Sc2C (P-3m1) by r²SCAN+D4 => density 3.16 g cm⁻³, energy relative to competing phases 27 meV atom⁻¹, total density of states (TDOS) at EF 0.44 per eV per atom
Pr-Ni compound Pr7Ni3 (No. 186) by BEEF-vdW => density 6.81 g cm⁻³, total density of states (TDOS) at EF 1.21 per eV per atom
zirconium fluoride (Zr6F) (No. 148), non-spin-polarized by r²SCAN => density 6.44 g cm⁻³, cohesive energy Ec 5.61 eV atom⁻¹, total density of states (TDOS) at EF 1.086 per eV per atom
ZnSnAsP (No. 24) by r²SCAN => density 5.04 g cm⁻³, energy relative to competing phases 5 meV atom⁻¹, cohesive energy Ec 3.01 eV atom⁻¹